Computed values

V<sub>2</sub>RbO<sub>6</sub>H (C2/c, no. 15)
functional: DFT-r2SCAN
electrons per atom (filled shells, H 1s): 0.3
band centre from the valence band top (filled shells, H 1s): -6.09 eV

SrRhCuSb2 (P4/nmm)
functional: DFT-r2SCAN
electrons per atom (filled shells, Rh 4d): 8.6
band centre from the Fermi level (filled shells, Rh 4d): -2.47 eV
electrons per atom (filled shells, Cu 3d): 9.8
band centre from the Fermi level (filled shells, Cu 3d): -3.53 eV
electrons per atom (filled shells, Sb 5s): 1.7
band centre from the Fermi level (filled shells, Sb 5s): -9.91 eV